Relaxed structures from a DFT study of an ordered monolayer of the alcohol C12H26O (R-OH → RO* + ½ H2, R = dodecyl) on bare RuAl(110)

They can include metastable forms, forms that only their symmetry keeps from distorting, and reference structures, such as a clean host or a free molecule. Many lattices were held, and may come from another functional. Learned potentials proposed many of the starting structures, and made any amorphous part.

A slab (12 Al, 24 C, 50 H, 2 O and 12 Ru atoms), relaxed in rev-vdW-DF2 with the first 12 atoms held:
100
Lattice="-5.9535 4.2098 0 -2.9768 -4.2098 0 0 0 42" pbc="T T F"
Ru -2.977 -2.105 1
Al -7.442 0 1
Al -4.465 0 1
Al -1.488 0 1
Ru -5.954 2.105 1
Ru -2.977 2.105 1
Al -4.465 -2.105 3.105
Al -1.488 -2.105 3.105
Ru -5.954 0 3.105
Ru -2.977 0 3.105
Ru 0 0 3.105
Al -4.465 2.105 3.105
Al -7.449 -0.007 5.172
Al -4.474 -0.008 5.161
Al -1.475 -0.016 5.163
Ru -5.954 2.097 5.222
Ru -2.986 -2.095 5.283
Ru -2.97 2.092 5.271
Ru -2.981 0.049 7.226
Ru -5.935 0.109 7.233
Ru -5.976 4.16 7.238
Al -1.495 -2.089 7.393
Al -4.477 2.177 7.364
Al -4.437 -2.051 7.481
O -2.927 -2.403 8.736
O -3.012 2.104 8.689
C -2.7 -2.721 10.134
C -3.332 2.061 10.102
H -8.065 0.554 10.166
H -4.438 2.053 10.187
H -6.954 2.794 10.329
H -6.029 -0.033 10.423
H -2.964 1.106 10.51
H -3.676 -2.926 10.606
H -2.555 -0.664 10.686
C -1.969 -1.587 10.836
H -4.623 -1.02 10.825
C -5.723 -0.991 10.887
C -1.762 -1.837 12.331
C -6.17 -1.081 12.351
H -7.21 -0.713 12.448
H -6.977 1.565 12.472
H -0.42 -0.157 12.595
H -3.224 2.065 12.66
H -2.705 -2.204 12.781
H -2.098 0.181 13.035
H -5.095 0.704 12.964
C -1.305 -0.592 13.095
H -4.258 -0.813 13.304
C -5.256 -0.333 13.318
C -0.976 -0.87 14.564
H -6.014 2.719 14.62
C -5.779 -0.303 14.752
H -6.715 0.287 14.792
H -3.005 -3.171 14.949
H -1.785 -1.48 15.009
H -6.05 -1.329 15.066
H -4.383 1.236 15.336
C -0.79 0.386 15.415
H -1.733 0.969 15.416
C -4.76 0.273 15.733
H -3.882 -0.401 15.78
C -0.381 0.076 16.856
H -5.361 3.757 16.852
C -5.304 0.5 17.14
H -6.157 1.204 17.094
H -2.555 -2.177 17.31
H -1.109 -0.634 17.296
H -5.71 -0.448 17.541
H -3.803 1.959 17.661
C -3.261 -2.903 17.757
H -4.244 -2.393 17.79
C -4.246 1.042 18.098
H -3.416 0.313 18.179
H -7.779 0.467 19.141
C -2.811 -3.237 19.18
H -5.597 2.109 19.406
C -4.783 1.363 19.491
H -0.535 0.237 19.619
H -2.039 -1.274 19.654
H -5.244 0.456 19.925
H -6.213 -1.427 19.996
C -2.72 -2.023 20.103
H -3.711 -1.533 20.169
C -3.71 1.886 20.443
H -2.904 1.133 20.537
H -7.193 1.348 21.433
C -2.228 -2.372 21.509
H -5.03 3.009 21.73
C -4.243 2.24 21.831
H -2.906 -3.122 21.955
H -1.46 -0.397 22.012
H -4.739 1.354 22.268
C -2.134 -1.161 22.434
H -5.632 -0.582 22.371
H -3.12 -0.691 22.576
C -6.132 -1.475 22.781
H -5.359 -2.245 22.935
H -1.745 -1.436 23.427
H -6.541 -1.205 23.767

A slab (12 Al, 24 C, 50 H, 2 O and 12 Ru atoms), relaxed in rev-vdW-DF2 with the first 12 atoms held:
100
Lattice="-5.9535 4.2098 0 -2.9768 -4.2098 0 0 0 42" pbc="T T F"
Ru -2.977 -2.105 1
Al -7.442 0 1
Al -4.465 0 1
Al -1.488 0 1
Ru -5.954 2.105 1
Ru -2.977 2.105 1
Al -4.465 -2.105 3.105
Al -1.488 -2.105 3.105
Ru -5.954 0 3.105
Ru -2.977 0 3.105
Ru 0 0 3.105
Al -4.465 2.105 3.105
Al -7.438 -0.028 5.159
Al -4.475 -0.014 5.157
Al -1.479 -0.023 5.155
Ru -2.969 2.09 5.236
Ru -2.971 -2.112 5.281
Ru -5.968 2.102 5.279
Ru -2.971 -4.134 7.226
Ru -5.965 -0.029 7.222
Ru -2.952 0.162 7.21
Al -4.44 -1.983 7.416
Al -4.5 2.164 7.39
Al -1.452 -2.014 7.505
O -2.985 -2.362 8.707
O -5.876 1.822 8.777
H -4.469 0.709 9.754
C -5.399 1.238 10.027
C -3.184 -2.78 10.086
H -0.847 0.526 10.062
H -6.13 0.473 10.345
H -4.799 -1.416 10.395
H -2.203 -3.056 10.504
H -4.748 3.173 10.713
C -3.849 -1.68 10.894
H -3.211 -0.775 10.868
C -5.108 2.226 11.153
H -1.071 -1.091 11.695
H -4.25 1.81 11.719
C -6.252 2.463 12.14
C -4.12 -2.1 12.338
H -1.848 1.254 12.342
H -6.749 1.493 12.34
H -3.187 -2.469 12.802
H -5.627 -0.595 12.76
C -4.687 -0.975 13.206
H -3.979 -0.123 13.204
H -8.28 -0.19 13.324
C -5.786 3.035 13.479
H -4.999 2.373 13.893
H -1.74 -0.36 14.11
C -0.961 -1.043 14.501
H -5.683 -2.242 14.648
H -1.452 -2.029 14.62
C -4.942 -1.417 14.646
H -4.01 -1.847 15.062
H -6.366 0.131 15.173
C -5.429 -0.303 15.572
H -4.686 0.52 15.576
H -2.981 -3.777 15.766
C -0.499 -0.553 15.873
H -5.679 2.969 16.265
H -2.409 0.252 16.496
C -1.639 -0.443 16.884
H -6.405 -1.604 16.997
H -2.137 -1.429 16.977
C -5.656 -0.787 17.004
H -4.719 -1.238 17.386
H -7.052 0.76 17.595
C -6.114 0.305 17.969
H -5.362 1.119 17.985
H -3.666 -3.201 18.18
C -1.188 0.022 18.268
H -6.373 3.536 18.656
H -3.098 0.827 18.889
H -2.838 -0.863 19.348
C -2.334 0.122 19.273
H -7.084 -1.024 19.374
C -6.329 -0.212 19.392
H -5.392 -0.677 19.755
H -7.714 1.327 20.029
C -6.772 0.865 20.382
H -6.019 1.678 20.397
H -4.364 -2.661 20.599
C -1.891 0.564 20.668
H -1.129 -0.142 21.051
H -3.794 1.377 21.285
H -3.562 -0.323 21.707
C -3.046 0.656 21.665
H -7.733 -0.465 21.787
C -6.967 0.334 21.802
H -6.032 -0.148 22.14
H -2.361 -2.304 22.492
C -7.374 1.418 22.798
H -6.6 2.201 22.867
H -5.072 -2.17 23.058
C -2.604 1.061 23.07
H -1.898 0.327 23.492
H -7.524 1.008 23.809
H -3.46 1.14 23.759

A slab (12 Al, 24 C, 50 H, 2 O and 12 Ru atoms), relaxed in rev-vdW-DF2 with the first 12 atoms held:
100
Lattice="8.9303 0 0 0 4.2098 0 0 0 42" pbc="T T F"
Al 1.488 0 1
Al 4.465 0 1
Al 7.442 0 1
Ru 0 2.105 1
Ru 2.977 2.105 1
Ru 5.954 2.105 1
Ru 0 0 3.105
Ru 2.977 0 3.105
Ru 5.954 0 3.105
Al 1.488 2.105 3.105
Al 4.465 2.105 3.105
Al 7.442 2.105 3.105
Al 1.5 0.008 5.207
Al 4.454 0.006 5.178
Al 7.44 0.012 5.172
Ru 0.024 2.115 5.22
Ru 2.959 2.1 5.234
Ru 5.954 2.109 5.247
Ru 5.938 4.183 7.239
Ru 8.891 0.026 7.272
Al 4.45 2.048 7.326
Al 7.461 2.085 7.305
Ru 2.978 4.181 7.323
Al 1.499 2.048 7.43
O 5.998 2.203 8.613
O 2.051 2.921 9.009
H 0.336 4.177 9.248
C 1.035 3.468 9.836
C 6.263 2.267 10.039
H 0.391 2.646 10.203
H 7.162 2.901 10.164
H 6.518 1.244 10.375
H 4.803 3.802 10.428
H 2.119 0.944 10.622
H 4.246 2.166 10.818
C 5.125 2.836 10.863
C 1.596 0.048 11.006
H 8.685 1.071 11.549
H 2.358 3.622 11.491
C 0.517 0.423 12.025
C 5.616 3.021 12.304
H 6.502 3.687 12.293
H 8.911 3.716 12.338
H 5.977 2.048 12.694
H 4.194 0.34 12.878
H 1.602 2.043 12.969
C 1.076 1.116 13.268
C 4.589 3.595 13.277
H 3.722 2.909 13.352
H 1.847 0.466 13.724
H 8.183 2.118 13.888
C 0.02 1.448 14.324
H 6.047 0.301 14.583
H 8.418 0.52 14.611
C 5.178 3.828 14.669
H 5.58 2.873 15.06
H 3.771 1.146 15.277
H 1.147 3.025 15.283
C 0.618 2.096 15.573
C 4.185 0.198 15.675
H 3.323 3.72 15.782
H 1.394 1.426 15.991
H 7.754 3.1 16.262
C 8.528 2.417 16.665
H 5.661 1.15 16.935
C 4.805 0.455 17.047
H 7.995 1.489 16.952
H 5.231 3.72 17.438
H 0.763 3.969 17.62
H 3.381 1.962 17.67
C 0.231 3.041 17.909
C 3.825 1.029 18.07
H 2.982 0.324 18.208
H 1.008 2.357 18.303
H 7.389 4.052 18.632
C 8.16 3.358 19.019
H 5.311 2.03 19.278
H 7.622 2.431 19.298
C 4.475 1.317 19.423
H 4.932 0.387 19.812
H 0.42 0.675 19.988
H 3.025 2.792 20.064
C 8.804 3.962 20.268
C 3.511 1.881 20.467
H 2.694 1.154 20.644
H 0.639 3.264 20.659
H 7.045 0.785 20.978
C 7.797 0.076 21.372
H 4.989 2.961 21.611
H 7.241 3.366 21.633
C 4.188 2.221 21.796
H 4.692 1.318 22.191
H 0.075 1.578 22.394
H 2.704 3.67 22.471
C 8.442 0.659 22.628
C 3.217 2.767 22.842
H 2.443 2.023 23.092
H 0.216 4.153 23.083
H 7.687 0.915 23.39
H 3.735 3.037 23.776

A slab (8 Al, 12 C, 25 H, 1 O and 8 Ru atoms), relaxed in rev-vdW-DF2 with the first 8 atoms held:
54
Lattice="5.9535 0 0 0 4.2098 0 0 0 42" pbc="T T F"
Al 1.488 0 1
Al 4.465 0 1
Ru 0 2.105 1
Ru 2.977 2.105 1
Ru 0 0 3.105
Ru 2.977 0 3.105
Al 1.488 2.105 3.105
Al 4.465 2.105 3.105
Ru 2.98 2.102 5.204
Al 1.486 4.201 5.18
Al 4.467 4.201 5.188
Ru 5.951 2.101 5.262
Ru 0.006 0.037 7.254
Ru 2.975 0.033 7.284
Al 1.519 2.157 7.341
Al 4.44 2.153 7.375
O 0.019 1.914 8.645
H 1.828 0.507 9.859
C 0.034 1.659 10.079
H 5.266 0.843 10.274
H 2.102 2.159 10.438
C 1.431 1.285 10.55
H 5.62 2.572 10.586
H 3.318 3.88 11.67
C 1.479 0.761 11.984
H 0.826 4.081 12.077
H 3.548 1.29 12.34
C 2.904 0.391 12.405
H 1.069 1.516 12.685
H 4.85 2.931 13.471
C 3.001 4.004 13.809
H 2.362 3.102 13.871
H 5.067 0.336 14.158
C 4.43 3.642 14.213
H 2.582 0.512 14.544
H 0.432 1.959 15.28
C 4.533 3.032 15.61
H 3.897 2.127 15.666
C 0.009 2.672 16.016
H 0.645 3.577 15.959
H 4.11 3.742 16.349
H 1.953 0.982 17.115
C 0.106 2.071 17.418
H 5.422 1.168 17.475
C 1.531 1.712 17.836
H 2.174 2.61 17.765
H 5.634 2.785 18.15
H 3.477 0.023 18.948
C 1.622 1.133 19.249
H 0.967 0.245 19.319
C 3.048 0.756 19.652
H 3.708 1.638 19.652
H 1.214 1.867 19.969
H 3.082 0.31 20.659

A slab (8 Al, 12 C, 25 H, 1 O and 8 Ru atoms), relaxed in rev-vdW-DF2 with the first 8 atoms held:
54
Lattice="-2.9768 4.2098 0 -2.9768 -4.2098 0 0 0 42" pbc="T T F"
Ru -2.977 -2.105 1
Al -4.465 0 1
Al -1.488 0 1
Ru -2.977 2.105 1
Al -1.488 -2.105 3.105
Ru -2.977 0 3.105
Ru 0 0 3.105
Al -1.488 2.105 3.105
Al -4.498 0.033 5.163
Al -1.457 0.034 5.155
Ru -2.978 -2.064 5.261
Ru -2.977 2.104 5.273
Ru -2.971 -0.216 7.183
Ru -2.994 -4.172 7.25
Al -4.39 1.975 7.462
Al -1.565 2.004 7.475
O -2.982 2.458 8.761
H -1.923 -0.522 9.952
C -2.984 2.761 10.183
H -5.323 -0.558 10.327
H -1.996 -2.143 10.663
C -1.421 -1.196 10.678
H -2.517 1.91 10.714
H -3.489 0.146 11.82
H -0.957 0.418 12.035
C -1.462 -0.568 12.07
C -2.891 -0.387 12.585
H -3.37 -1.381 12.699
H -0.884 -1.179 12.79
H -5.005 1.055 13.629
H -2.495 1.368 13.781
C -2.97 0.374 13.907
C -4.399 0.56 14.414
H -4.867 -0.432 14.571
H -2.369 -0.148 14.675
H -3.542 -2.159 15.432
H -4.013 2.363 15.542
C -4.481 1.371 15.705
C -2.931 -2.647 16.216
H -0.42 0.571 16.384
H -3.872 0.88 16.488
H -5.045 -1.144 17.276
H -2.545 -0.835 17.332
C -3.003 -1.83 17.505
C -4.423 -1.65 18.039
H -1.91 1.564 18.192
H -2.379 -2.315 18.28
H -0.593 -0.184 19.145
H -4.019 0.131 19.193
C -4.481 -0.863 19.349
C -2.927 3.514 19.881
H -3.856 -1.373 20.105
H -3.387 2.533 20.092
H -2.949 4.101 20.812

A slab (8 Al, 12 C, 25 H, 1 O and 8 Ru atoms), relaxed in rev-vdW-DF2 with the first 8 atoms held:
54
Lattice="-2.9768 4.2098 0 -2.9768 -4.2098 0 0 0 42" pbc="T T F"
Ru -2.977 -2.105 1
Al -4.465 0 1
Al -1.488 0 1
Ru -2.977 2.105 1
Al -1.488 -2.105 3.105
Ru -2.977 0 3.105
Ru 0 0 3.105
Al -1.488 2.105 3.105
Al -4.468 -0.035 5.148
Ru -2.956 -2.111 5.242
Al -1.487 -0.004 5.225
Ru -2.998 2.096 5.238
Ru -5.789 -0.003 7.294
Ru -3.143 0.004 7.289
Al -1.491 1.98 7.302
Al -1.489 -1.828 7.417
O -4.46 1.124 8.771
H -3.356 -1.935 10.099
C -4.445 1.277 10.204
H -3.793 2.139 10.446
H -3.987 0.369 10.64
H -0.497 0.576 10.579
C -2.878 -2.711 10.729
H -1.949 2.725 11.969
C -2.919 -2.26 12.188
H -2.381 -1.295 12.281
C -4.351 -2.087 12.701
H -1.876 1.135 12.738
H -2.373 -2.975 12.835
H -0.51 -0.71 13.826
H -3.948 -0.419 14.009
C -4.431 -1.415 14.07
C -2.884 2.963 14.585
H -3.357 1.966 14.694
H -3.837 -1.991 14.806
H -2.025 0.188 15.683
H -5.469 0.501 15.792
C -2.959 3.713 15.914
C -1.406 -0.326 16.444
H -1.869 -1.323 16.584
H -2.346 3.186 16.671
H -3.98 -2.763 17.612
H -3.507 1.144 17.561
C -1.464 0.45 17.759
C -2.879 0.623 18.31
H -3.344 -0.373 18.45
H -0.837 -0.062 18.514
H -2.011 -2.134 19.462
H -2.46 2.385 19.486
C -2.922 1.39 19.632
C -4.338 1.554 20.184
H -4.798 0.572 20.389
H -2.289 0.868 20.374
H -4.347 2.13 21.122

A slab (20 Al, 24 C, 50 H, 2 O and 20 Ru atoms), relaxed in rev-vdW-DF2 with the first 20 atoms held:
116
Lattice="2.9768 8.4196 0 -5.9535 4.2098 0 0 0 42" pbc="T T F"
Ru -2.977 2.105 1
Ru 0 2.105 1
Al -4.465 4.21 1
Al -1.488 4.21 1
Al 1.488 4.21 1
Ru -2.977 6.315 1
Ru 0 6.315 1
Al -1.488 8.42 1
Al 1.488 8.42 1
Ru -2.977 10.524 1
Ru 0 0 3.105
Al -1.488 2.105 3.105
Ru -2.977 4.21 3.105
Ru 0 4.21 3.105
Al -4.465 6.315 3.105
Al -1.488 6.315 3.105
Al 1.488 6.315 3.105
Ru -2.977 8.42 3.105
Ru 0 8.42 3.105
Al -1.488 10.524 3.105
Ru -0.005 2.103 5.204
Al -4.464 4.217 5.187
Al -1.483 4.215 5.185
Ru -2.978 6.311 5.213
Ru 0.011 6.315 5.206
Al -4.462 8.409 5.194
Al -1.492 8.405 5.192
Al 1.484 8.417 5.183
Ru -2.991 2.116 5.255
Ru -2.966 10.516 5.263
Ru -0.01 0.097 7.258
Al -1.513 2.133 7.346
Ru -0.003 4.219 7.284
Ru -2.983 4.292 7.273
Al -1.466 6.321 7.299
Al -4.476 6.356 7.319
Ru -2.964 8.365 7.287
Ru 0.014 8.36 7.268
Al 1.494 6.316 7.365
Al -1.493 10.553 7.468
O -2.943 2.19 8.713
O -3.011 10.231 8.681
H -2.348 4.493 9.478
H -2.849 12.318 9.943
C -2.56 2.467 10.1
C -3.146 10.213 10.133
H -1.51 2.139 10.205
C -2.678 3.952 10.402
H -3.977 9.527 10.378
H 1.491 7.681 10.521
H -2.218 9.784 10.547
H -3.727 4.242 10.573
C 2.562 7.424 10.634
H -1.474 6.424 10.766
H -0.205 10.262 10.763
H -0.746 4.111 11.354
C -1.789 4.432 11.548
H -5.484 5.535 11.538
C -1.827 5.954 11.705
H -2.876 6.286 11.834
C -2.911 11.901 12.062
H -0.577 8.448 12.154
H -1.873 11.531 12.172
C 0.031 0.768 12.391
H -1.02 1.108 12.463
H -2.089 3.951 12.5
H 0.06 6.115 12.756
H 2.438 7.123 12.795
C -0.989 6.453 12.881
H -4.738 7.375 12.983
C -1.016 7.972 13.054
H -2.068 8.318 13.101
H -2.852 2.046 13.624
H -4.127 4.994 13.595
C -5.168 5.368 13.661
H -1.349 5.975 13.814
C 0.803 2.671 13.886
H -0.236 3.04 13.98
H 0.783 8.107 14.252
C -0.27 8.446 14.302
H -3.902 9.325 14.424
H -5.616 4.864 14.539
C -0.303 9.96 14.513
H -1.355 10.301 14.577
H -3.304 6.958 15.016
H -2.095 4.005 15.109
C -4.347 7.32 15.109
H -0.702 7.948 15.192
C 1.607 4.626 15.314
H 0.561 4.987 15.364
H -1.472 1.633 15.697
C -2.519 1.986 15.763
H -3.177 11.292 15.867
C -2.53 3.497 15.992
H -4.757 6.829 16.014
H -3.575 3.854 16.061
H -2.549 8.931 16.518
H -1.317 5.96 16.597
C -3.597 9.288 16.567
H 0.027 9.897 16.649
H 1.298 6.948 16.827
C -3.608 10.804 16.765
H -0.722 3.555 17.174
C -1.762 3.924 17.245
H -5.409 4.877 17.311
C -1.759 5.437 17.462
H -4.042 8.8 17.457
H -2.783 5.824 17.592
H -1.796 10.919 17.938
C -2.843 11.269 18.005
H -2.202 3.423 18.128
C -5.846 4.367 18.187
H 2.051 8.945 18.299
H -1.177 5.719 18.354
H -3.271 10.78 18.899
H -5.278 4.682 19.075

A slab (20 Al, 24 C, 50 H, 2 O and 20 Ru atoms), relaxed in rev-vdW-DF2 with the first 20 atoms held:
116
Lattice="-8.9303 8.4196 0 -2.9768 -4.2098 0 0 0 42" pbc="T T F"
Ru -2.977 -2.105 1
Al -4.465 0 1
Al -1.488 0 1
Ru -8.93 2.105 1
Ru -5.954 2.105 1
Ru -2.977 2.105 1
Al -10.419 4.21 1
Al -7.442 4.21 1
Al -4.465 4.21 1
Ru -8.93 6.315 1
Al -4.465 -2.105 3.105
Al -1.488 -2.105 3.105
Ru -5.954 0 3.105
Ru -2.977 0 3.105
Ru 0 0 3.105
Al -7.442 2.105 3.105
Al -4.465 2.105 3.105
Ru -8.93 4.21 3.105
Ru -5.954 4.21 3.105
Al -7.442 6.315 3.105
Ru -2.985 -2.121 5.216
Al -7.415 -0.015 5.177
Al -4.456 -0.012 5.197
Al -1.516 -0.006 5.179
Ru -8.93 2.086 5.249
Ru -5.948 2.104 5.249
Ru -2.977 2.102 5.22
Al -10.407 4.208 5.185
Al -7.46 4.195 5.178
Ru -8.927 6.327 5.243
Ru -5.928 4.398 7.22
Ru -3.021 -4.112 7.252
Al -4.486 -2.059 7.343
Al -1.495 -2.096 7.346
Ru -5.928 -0.014 7.291
Ru -2.972 0.022 7.309
Ru -8.944 4.135 7.257
Al -7.365 2.21 7.413
Al -4.452 2.179 7.368
Al -7.503 6.356 7.432
O -5.884 1.912 8.671
O -9.012 6.097 8.661
H -8.965 8.307 9.623
H -5.902 4.165 9.677
C -5.948 2.061 10.117
C -9.161 6.215 10.103
H -6.973 1.79 10.418
H -10.148 5.791 10.358
C -5.626 3.497 10.531
C -9.062 7.678 10.545
H -5.247 1.331 10.56
H -8.384 5.582 10.559
H -2.251 -0.375 10.713
H -4.536 3.622 10.673
H -4.108 -2.366 10.844
H -11.11 3.638 11.117
C -1.341 -0.249 11.334
H -9.171 1.837 11.252
H -7.486 3.835 11.556
C -4.171 -2.999 11.751
C -6.406 3.955 11.766
H -3.291 1.627 12.118
H -1.487 -0.88 12.234
H -5.09 -0.385 12.248
C -6.121 5.408 12.156
H -3.207 -2.869 12.284
H -8.052 1.29 12.508
H -6.193 3.293 12.627
C -2.322 1.709 12.651
H -9.699 3.817 12.718
H -8.113 5.874 12.858
C -5.088 -1.065 13.124
C -7.071 5.95 13.226
H -2.405 1.043 13.534
H -4.078 -0.976 13.57
C -9.763 3.188 13.628
H -4.162 3.543 13.703
H -5.903 1.519 13.775
H -10.531 5.85 14.049
C -6.125 -0.597 14.143
H -8.767 3.253 14.106
H -7.028 5.304 14.124
H -8.842 7.896 14.078
C -5.879 0.825 14.639
C -10.826 3.768 14.563
H -4.854 0.899 15.049
H -3.147 2.918 15.006
C -10.578 5.222 14.961
H -7.909 1.204 15.277
H -6.619 3.396 15.276
H -3.711 -2.738 15.42
H -2.46 -0.551 15.427
H -9.584 5.31 15.44
H -7.912 7.356 15.478
C -6.885 1.292 15.689
C -2.719 -2.648 15.903
C -6.65 2.726 16.159
C -2.491 -1.198 16.326
H -6.852 0.608 16.561
H -5.65 2.803 16.627
H -8.707 3.153 16.66
H -7.433 5.356 16.714
H -2.766 -3.287 16.807
H -1.494 -1.104 16.799
H -4.554 -0.774 16.813
H -3.306 1.444 16.841
C -7.711 3.234 17.135
C -3.561 -0.676 17.288
C -7.469 4.674 17.581
C -3.333 0.773 17.715
H -7.742 2.57 18.018
H -6.507 4.769 18.111
H -3.588 -1.325 18.183
H -2.372 0.885 18.243
H -8.263 5.033 18.256
H -4.13 1.13 18.387

A slab (20 Al, 24 C, 50 H, 2 O and 20 Ru atoms), relaxed in rev-vdW-DF2 with the first 20 atoms held:
116
Lattice="2.9768 8.4196 0 -5.9535 4.2098 0 0 0 42" pbc="T T F"
Ru -2.977 2.105 1
Ru 0 2.105 1
Al -4.465 4.21 1
Al -1.488 4.21 1
Al 1.488 4.21 1
Ru -2.977 6.315 1
Ru 0 6.315 1
Al -1.488 8.42 1
Al 1.488 8.42 1
Ru -2.977 10.524 1
Ru 0 0 3.105
Al -1.488 2.105 3.105
Ru -2.977 4.21 3.105
Ru 0 4.21 3.105
Al -4.465 6.315 3.105
Al -1.488 6.315 3.105
Al 1.488 6.315 3.105
Ru -2.977 8.42 3.105
Ru 0 8.42 3.105
Al -1.488 10.524 3.105
Ru -0.009 2.105 5.211
Al -4.461 4.22 5.182
Al -1.488 4.217 5.195
Ru -2.984 6.313 5.207
Ru 0.012 6.314 5.202
Al -4.466 8.412 5.206
Al -1.496 8.406 5.189
Al 1.49 8.419 5.174
Ru -2.963 10.517 5.261
Ru -0.01 10.53 5.261
Ru -0.01 0.086 7.255
Ru -0.018 4.228 7.309
Ru -3.012 4.291 7.276
Al -1.483 6.31 7.279
Al -4.479 6.362 7.319
Ru 0.03 8.34 7.255
Ru -2.946 8.358 7.294
Al -1.506 2.127 7.357
Al 1.517 6.294 7.363
Al -1.452 10.528 7.462
O -2.86 2.408 8.74
O -2.963 10.213 8.674
H -0.685 4.408 9.44
H -2.452 12.257 9.909
C -3.078 10.232 10.125
C -2.529 2.464 10.168
H -3.122 4.526 10.187
H -1.595 1.889 10.299
H -0.152 6.502 10.317
H 1.807 7.876 10.376
H -3.984 9.661 10.397
C -0.984 4.51 10.522
H -2.207 9.696 10.539
H -1.886 6.477 10.573
C -3.135 11.684 10.576
C -2.37 3.887 10.695
H -0.354 10.354 10.705
C -0.943 5.995 10.902
H -0.229 3.936 11.094
H -5.133 5.524 11.428
H -2.634 3.886 11.771
H -0.126 8.305 11.884
C -2.724 11.949 12.023
H -1.733 11.496 12.212
H -0.702 1.242 12.324
C -5.63 5.036 12.291
C -0.703 6.291 12.386
H -1.756 8.179 12.559
H 0.281 5.874 12.682
H 2.53 7.253 12.73
C -0.72 7.798 12.67
H -4.329 7.388 12.835
H -1.455 5.78 13.02
H 0.32 10.211 13.38
H -3.862 5.011 13.536
C -4.886 5.432 13.563
C -4.808 6.949 13.734
H 0.119 3.157 13.765
C -0.162 8.206 14.035
H 0.873 7.825 14.129
H -3.512 9.371 14.289
C -0.157 9.722 14.254
H -1.199 10.097 14.279
H -5.377 4.981 14.448
H -1.928 3.733 14.823
H -0.739 7.718 14.844
H -3.009 7 14.934
C -4.044 7.39 14.98
H 0.904 5.086 15.158
C -4.013 8.907 15.163
H -1.36 1.357 15.486
C -2.398 1.739 15.522
C -2.368 3.256 15.722
H -2.822 11.34 15.74
H -3.402 3.642 15.793
H -4.503 6.925 15.874
H -1.106 5.704 16.254
C -3.313 9.354 16.446
H 0.111 9.68 16.405
H -2.275 8.969 16.453
H 1.618 7.041 16.65
C -3.295 10.872 16.628
H -0.544 3.3 16.879
C -1.575 3.692 16.956
C -1.536 5.209 17.142
H -5.071 4.923 17.179
H -2.548 5.619 17.29
H -3.816 8.888 17.316
H -2.011 3.219 17.856
H -1.522 10.959 17.861
C -2.562 11.333 17.888
H -0.925 5.497 18.012
H -0.612 0.615 18.136
C -5.538 4.434 18.051
H -3.03 10.864 18.773
H -4.983 4.749 18.948
